Computed values

| Compound | Symmetry | Functional | Shortest Br–X distance (X in the first shell) [Å] | Maximum distance from Br to its first-shell neighbors [Å] |
|---|---|---|---|---|
| ZrRb2Cl2Br4 | C2/m, monoclinic | DFT (r2SCAN) | 2.645 | 2.645 |
| InKCs2Br4 | P2/m, monoclinic | DFT (r2SCAN) | 3.345 | 3.622 |
| SrOBr | C2/m, monoclinic | r2SCAN+D3(BJ) | 2.988 | 3.070 |
| Ba2CN2Br2 | C2/m, monoclinic | DFT (r2SCAN) | 3.271 | 4.018 |